## GaSbSe3 [Cc]
MACE-MPA-0 (machine-learned potential) results
θ_D from elastic constants: 146.8 K

## BaPBr [Cc]
SevenNet-l3i5 (machine-learned potential) results
remark: doubtful: it relaxed to a cell whose proportions differ from the given one's by over 8%
θ_D from elastic constants: 168.2 K